Calculations on a nanosheet of Mo₂SSe₃ with GFN1-xTB (tight binding) yield an electron band mass of 0.58 mₑ.

Calculations on SnGe3Si2N8 [Imm2] with PBEsol yield an electron band mass of 0.25 mₑ.

With PBEsol, we obtain for SnZrPb₂O₆ [Cm] (+2.4% (001) biaxial strain) an electron band mass of 0.36 mₑ.

With RPBE, we obtain for CdZn₂Ca₃S₃Se₃ [P31m] an electron band mass of 0.17 mₑ.